WSi2 (I4/mmm), In migration by the interstitial mechanism by r2SCAN (remark: not checked against measurements; may not be converged with the cell's size; a lower, disordered structure isn't counted) -> solution energy at the highest saddle point, relative to bulk In 10.41 eV
tetragonal MoSi2 (I4/mmm), Li hopping between interstitial positions by optB86b-vdW on r2SCAN geometries (remark: not checked against measurements; may not be converged with the cell's size) -> solution energy at the highest saddle point, relative to bulk Li 5.08 eV